Calculated properties

When MnFe₃ in P-6m2, No. 187 is calculated with GGA-PBE (remark: doubtful), the energy relative to the Cmmm phase is -76.11 meV per atom.
When CdIn in R-3m is calculated with PET-OMAD-S (machine-learned potential), the energy relative to the Cmmm phase is 14.27 meV per atom.
We ran PET-OMat-S (machine-learned potential) on CsCl-type CoFe and found that its energy relative to the Cmmm phase is -43.07 meV per atom.
When Ta₂O₅ in Cmmm, No. 65 (initial space group P2/m) is calculated with WC, the energy relative to the Cmmm phase is 0.00 meV per atom.
When CoAg in R-3m, No. 166 is calculated with DFT-LDA (remark: doubtful: it includes the strain energy of another functional's geometry), the energy relative to the Cmmm phase is -63.27 meV per atom.